Calculated properties

We ran r²SCAN on NaMgGa4 (Immm) and found that its mean atomic volume is 19 Å³/atom.
When Mg2CdSe3 (Cc) (start: r²SCAN) is calculated with GW (G₀W₀@r2SCAN), the calculated energy gap is 3.5 eV.